Li<sub>3</sub>Ag (#225) by DFT (PBEsol) → formation energy per atom -0.13 eV atom⁻¹
Zr3CN (R-3), +1.6% uniaxial strain along [0001] by r2SCAN meta-GGA → a-axis lattice constant 5.676 Å, c-axis lattice parameter 16.23 Å, ρ 6.595 g cm⁻³, nearest-neighbor distance averaged over all atoms 2.299 Å, minimum first-shell distance around N 2.299 Å, maximum distance from N to its first-shell neighbors 2.330 Å